Calculated properties

We ran PBEsol on K4H4Te3S (space group P1) and found that its mean distance from S to its nearest neighbour is 2.510 Å.
When Ca4Si2SeS7 (space group Pm) is calculated with r2SCAN, the mean distance from S to its nearest neighbour is 2.132 Å and the mean distance from Se to its nearest neighbour is 2.290 Å.
We ran PBEsol on LaHTeS (space group Pm) and found that its mean distance from S to its nearest neighbour is 2.102 Å.
We ran r2SCAN on Cs2SrZn2S4 (space group C2/m) and found that its mean distance from S to its nearest neighbour is 2.341 Å.
When GaInSeS (space group Pm) is calculated with r2SCAN, the mean distance from S to its nearest neighbour is 2.278 Å and the mean distance from Se to its nearest neighbour is 2.384 Å.
We ran HSE06 on V2Li2SeS5 (space group P1) and found that its mean distance from S to its nearest neighbour is 2.140 Å.
When ScRbC2S2O4 (space group P-1) is calculated with r2SCAN, the mean distance from S to its nearest neighbour is 1.762 Å.